Cs2V4O9 (I-42d), bands: r2scan
functional: constrained RPA (on r2SCAN's bands without spin)
U_cRPA (frontier d bands): 3.2 eV
U/W for the frontier d manifold in the constrained random-phase approximation: 3.24

VIBr2 (P-1), bands: r2scan
functional: constrained RPA (on r2SCAN's bands without spin)
U_cRPA (frontier d bands): 3.1 eV
J_H (cRPA, frontier d bands): 0.40 eV
U/W for the frontier d manifold in the constrained random-phase approximation: 4.42
energy cost of moving an electron between two ions divided by the hopping broadening of its orbitals: 2.75

spinel LiCr2O4
functional: constrained RPA (on PBEsol's bands without spin)
U_cRPA (frontier d bands): 3.6 eV
J_H (cRPA, frontier d bands): 0.46 eV
U/W for the frontier d manifold in the constrained random-phase approximation: 1.76

BaCo2(PO4)2·H2O (C2), bands: r2scan
functional: constrained RPA (on r2SCAN's bands without spin)
U_cRPA (frontier d bands): 6.2 eV
J_H (cRPA, frontier d bands): 0.60 eV
U/W for the frontier d manifold in the constrained random-phase approximation: 2.72
energy cost of moving an electron between two ions divided by the hopping broadening of its orbitals: 9.08

Li2CuO2 (Immm)
functional: constrained RPA (on PBEsol's bands without spin)
U_cRPA (frontier d bands): 3.4 eV
U/W for the frontier d manifold in the constrained random-phase approximation: 3.00
energy cost of moving an electron between two ions divided by the hopping broadening of its orbitals: 4.13

Rb2CrF5 (P4/mmm), bands: r2scan
functional: constrained RPA (on r2SCAN's bands without spin)
U_cRPA (frontier d bands): 7.4 eV
J_H (cRPA, frontier d bands): 0.55 eV
U/W for the frontier d manifold in the constrained random-phase approximation: 13.33
energy cost of moving an electron between two ions divided by the hopping broadening of its orbitals: 18.50

Cu2ZnO3 (F222)
functional: constrained RPA (on PBEsol's bands without spin)
U_cRPA (frontier d bands): 2.5 eV
U/W for the frontier d manifold in the constrained random-phase approximation: 1.54
energy cost of moving an electron between two ions divided by the hopping broadening of its orbitals: 1.48

Na2CuF4 (P2_1/c)
functional: constrained RPA (on PBEsol's bands without spin)
U_cRPA (frontier d bands): 4.5 eV
U/W for the frontier d manifold in the constrained random-phase approximation: 20.42
energy cost of moving an electron between two ions divided by the hopping broadening of its orbitals: 27.36